DFT results

Compound  Symmetry  Functional  Shear modulus μ [GPa]  E [GPa]
Zr3NbC4  R-3m  r2SCAN  187  449
AgAsS2  P-1  PBEsol  11  29
AsI3  R-3  r2SCAN+rVV10  9  20
SrW2O6  C2/m  r2SCAN+U  40  105
LiCu4Sn  F-43m  r2SCAN  30  83
SrB2S4  Cccm  r2SCAN  29  72
Mo2Ni3Ge  P63/mmc  r2SCAN  125  322
AlZrTe  P4/nmm  r2SCAN+rVV10  50  127
Ta17SbN30  Amm2  r2SCAN  106  279
LaCoGa  C2/m  r2SCAN  33  83
CuInSiS4  I-4  r2SCAN+rVV10  28  72
RhGe  Pnma  r2SCAN  64  170